Simulation summary

amorphous InGaZnO4, Ga atom (bonded to 5 O; 3.99 Å from the defect) at an O vacancy holding one H (charge -1; as H on metal; the missing O was bonded to 1 Ga and 2 Zn; nearest metals Ga at 1.7 Å, Zn at 1.9 Å, Zn at 2.1 Å, Ga at 3.2 Å and Ga at 3.6 Å) / HSE06 on r2SCAN geometries (remark: such values missed their lab check; a learned potential made the glass; it may ionize in a larger cell; metals trap two of the electrons, and in HSE06 such forms are almost never as stable as charge +1) / quadrupole interaction constant C_Q of the ⁷¹Ga nucleus 23.2 MHz